Simulation summary

According to r2SCAN+rVV10, quasi-harmonic to first order, Ag2CdGeTe4 (space group I-4) has a mean linear thermal expansion coefficient at room temperature from r2SCAN of 5.4 ppm/K, an average linear thermal expansion coefficient from 300 to 1000 K calculated with r2SCAN of 5.7 ppm/K, a r2SCAN-calculated mean Grüneisen constant at room temperature of 0.58 and a (∂P/∂T)_V at room temperature (r2SCAN) of 0.73 MPa/K. According to DFT (r2SCAN), DyPd5Ge (space group P4/mmm) (remark: 4f moments left out) has a net spin moment of 0.0 μB per atom. According to DFT (r2SCAN), Al3AuLa(112) (space group I4mm, No. 107) has an E_ads(O) from r2SCAN of -2.272 eV, an adsorption energy of OOH calculated with the r²SCAN functional of 1.92 eV and a r2SCAN adsorption energy of O relative to that of OOH of -4.20 eV. According to DFT (r2SCAN), a neutral vacancy on the oxygen sublattice in Ruddlesden–Popper V3Sr4O10 has a vacancy-induced change in total magnetic moment of 2.03 μB. At the DFT (r2SCAN) level, Y4GaN3 (space group P63/mmc) shows a density of 5.64 g/cm³, an energy above the lowest-energy combination of other phases of 83 meV atom⁻¹, a crystal binding energy relative to isolated atoms of 5.79 eV atom⁻¹ and a density of states at the Fermi energy of 0.22 per eV per atom. According to HSE06+D3, SnInCuSe4 (space group I-4, No. 82) has a net spin moment of 0.0 μB per atom. At the DFT (r2SCAN) level, the (01-18) surface of CuPt-ordered GaAlAs2 (space group R3m) shows an E_surf of 0.8 J m-2. At the hybrid DFT (HSE06) level, TlAgTi4P6O24 (space group R-3, No. 148) shows a calculated smallest valence-to-conduction band separation at the same k-point of 3.99 eV, a calculated E_g^SOC of 3.96 eV, a density of 3.82 g/cm³ and an energy above the lowest-energy combination of other phases of 5 meV atom⁻¹. At the DFT (r2SCAN) level, VHfGe (space group I4/mmm, No. 139) shows a density of 10.06 g/cm³, an energy above the lowest-energy combination of other phases of -71 meV atom⁻¹, a crystal binding energy relative to isolated atoms of 5.66 eV atom⁻¹ and a density of states at the Fermi energy of 0.33 per eV per atom. According to DFT (r2SCAN), Ru16Si15Sb(331) (space group Fm-3m, No. 225) has an E_surf of 1.7 J m-2. According to DFT (r2SCAN), RuNb2B2 (space group P4/mnc, No. 128) has a density of 8.64 g/cm³, an energy above the lowest-energy combination of other phases of 33 meV atom⁻¹, a crystal binding energy relative to isolated atoms of 7.00 eV atom⁻¹ and a density of states at the Fermi energy of 0.54 per eV per atom. According to r2SCAN, against HSE06's band edges, a sodium interstitial in Sr2GeO4 (strontium orthogermanate) (space group Pna2_1, No. 33) has a donor transition level below the conduction band minimum of 0.79 eV, an acceptor level position above E_v of 4.68 eV and an ionization energy of the deepest defect level, measured from the nearer band edge of 0.79 eV. At the r2SCAN, against HSE06's band edges level, a nitrogen interstitial in orthorhombic silver indium disulfide shows a donor transition level below the conduction band minimum of 0.96 eV and an ionization energy of the deepest defect level, measured from the nearer band edge of 0.64 eV. According to r2SCAN+rVV10, Y4N3 (space group R-3m) has a heat of formation of -1.7 eV atom⁻¹. At the DFT (r2SCAN) level, Al8Mg3K (space group P3m1, No. 156) shows a density of 2.29 g/cm³, an energy above the lowest-energy combination of other phases of 87 meV atom⁻¹, a crystal binding energy relative to isolated atoms of 2.82 eV atom⁻¹ and a density of states at the Fermi energy of 0.43 per eV per atom. At the r2SCAN+rVV10 level, Zr3O3N2 (space group Cmcm, No. 63) shows a bulk modulus K of 187 GPa.